DFT results

DFT (PBEsol) gives tetragonal RhCu2Mg3 in P4/mmm, #123 a D(E) averaged from about 0.2 eV below to about 0.2 eV above EF of 0.334 states/eV per atom, a G_VRH of 40.45 GPa, a Hill Young's modulus EH of 105.3 GPa, a C11 of 117.8 GPa, a C12 of 79.15 GPa and a C13 of 76.44 GPa.
r2SCAN+SOC predicts that ZrNiSi2 in P4/nmm (on the lattice of TiNiSi2) has a D(E) averaged from about 0.2 eV below to about 0.2 eV above EF of 0.543 states/eV per atom.